DFT results

Ni8Al2P in Immm, orthorhombic
functional: GGA-PBEsol
density of states within about 0.4 eV of the Fermi level: 0.726 states/eV per atom